Computed values

Formula; Case; Method; Remark; Result
clean TiN(100); "Mo(CO)6 adsorbed on a full inhibitor layer of acetic acid (bound by AcOH → C2H3O2* + ½ H2; 5.6 per nm²), less one molecule per cell,, 1.78 nm² periodic slab model"; optB88-vdW//r2SCAN+rVV10; not checked against measurements; energy change on adsorption of the intact molecule (negative if bound) -1.08 eV
(-111) facet of monoclinic HfO2 bearing 2.3 terminal and 2.3 bridging hydroxyl (OH) groups per square nanometer; "reaction O-[C3H9Si]* + HfCl4 → O-HfCl3* + [C3H9Si]Cl at a full inhibitor layer of (dimethylamino)trimethylsilane (bound by SiMe3(NMe2) + H* → SiC3H9* + C2H7N; 3.1 per nm²), A = 1.31 nm², P = 10 Pa"; transition-state theory on HSE06-D3(BJ)//r2SCAN+rVV10; "not checked against measurements; a higher saddle may lie on the way; with estimated vibrations"; "Arrhenius activation energy of the reaction from the adsorbed state at 250 °C 2.28 eV; log10 k_fwd (k_fwd in s⁻¹, adsorbed reactant) at 250 °C -10.8; log10 of the reaction probability per surface collision at 250 °C -24.0"
α-cristobalite SiO2(101) with 4.9 Cl per nm²; reaction Cl* + Hf(NEtMe)4 → NEtMe* + HfCl(NEtMe)3 (Hf(NEtMe)4 = tetrakis(ethylmethylamido)hafnium), 1.63 nm² cell; optB88-vdW//r2SCAN+rVV10; not checked against measurements; "reaction energy between isolated reactants and isolated products -1.06 eV; energy of the separated products relative to the separated reactants, with surface annealing -1.16 eV"